Computed values

With B3LYP-D4/C-PCM with 12 explicit outer waters, we obtain for [Ga(C3H4N2)3(H2O)3]³⁺(aq) (octahedral, singlet, ligand bound by 3 ring N, protonated at ring N ×3; ligand, in any protonation state: imidazole) a mean bond length from Ga to the ligand's ring N of 2.040 Å, a mean bond length from Ga to water of 2.026 Å, a number of hydrogen bonds donated to the outer waters of 8 and a number of hydrogen bonds accepted from the outer waters of 0.00.